Relaxed structures from a DFT study of the aqueous cleavage of the Si-O bond of Si(OH)2F-OSiH3 (a cluster model of SiO2) by two HF; 3 further explicit waters, its parts already together

They can include metastable forms and fragments. Learned potentials proposed many of the starting structures.

An intermediate (3 F, 13 H, 6 O and 2 Si atoms, singlet), relaxed in B3LYP-D4 in a continuum of water:
24
pbc="F F F"
O 1.735 0.563 -0.009
Si 0.583 1.529 -0.731
O -0.926 1.788 -0.105
F 0.906 2.073 -2.231
O -0.038 -0.065 -1.551
Si 0.85 -1.172 -2.466
F -2.166 -0.641 -0.67
F 1.171 2.933 -0.032
O 1.007 -1.642 1.457
O -1.454 1.267 2.585
O -1.486 -1.153 1.684
H 2.394 1.048 0.511
H -1.626 1.14 -0.311
H 2.001 -0.454 -3.044
H -0.054 -1.684 -3.519
H 1.299 -2.28 -1.596
H -0.488 -1.411 1.595
H -1.189 1.675 1.731
H 1.204 -2.447 0.952
H 1.33 -0.893 0.899
H -0.722 1.444 3.198
H -1.824 -0.999 0.731
H -1.49 -0.228 2.127
H -1.016 -0.391 -1.204

An intermediate (3 F, 13 H, 6 O and 2 Si atoms, singlet), relaxed in B3LYP-D4 in a continuum of water:
24
pbc="F F F"
O -0.327 -1.062 -0.478
Si 0.12 -1.276 1.096
O -0.847 -0.881 2.379
F -0.257 -2.913 1.139
O 0.578 0.562 1.125
Si -0.227 1.823 1.922
F 1.104 2.251 -2.398
F 1.701 -1.571 1.359
O -0.938 1.226 -1.673
O 2.521 1.166 -0.37
O -1.215 -3.139 -1.951
H -0.723 0.353 -1.232
H -1.383 -1.6 2.746
H 0.409 3.048 1.388
H -1.661 1.794 1.582
H -0.007 1.729 3.378
H -1.572 -3.867 -1.417
H 3.133 1.792 0.048
H 0.21 1.81 -2.115
H -1.529 1.017 -2.413
H 2.136 1.639 -1.143
H -1.953 -2.87 -2.521
H -0.659 -1.857 -0.972
H 1.387 0.823 0.524

The products' complex (3 F, 13 H, 6 O and 2 Si atoms, singlet), relaxed in B3LYP-D4 in a continuum of water:
24
pbc="F F F"
O 0.781 -0.975 -1.89
Si 1.68 0.355 -1.514
O 0.123 1.26 -1.185
F 2.007 1.423 -2.699
O 0.451 -1.716 1.461
Si -1.063 -2.022 0.881
F 3.15 -0.429 -1.74
F 2.137 0.817 -0.02
O -0.596 1.982 1.18
O 0.819 0.503 3.024
O -2.109 0.631 -2.395
H 0.588 -0.934 2.048
H -0.142 1.513 -0.232
H -0.935 -3.15 -0.07
H -1.981 -2.423 1.983
H -1.66 -0.848 0.2
H 1.299 -1.75 -2.153
H 0.479 0.456 3.932
H -1.533 1.77 1.309
H -0.117 1.478 1.882
H 1.747 0.777 3.112
H -2.023 0.52 -3.356
H -2.391 -0.24 -2.069
H -0.711 1.001 -1.688
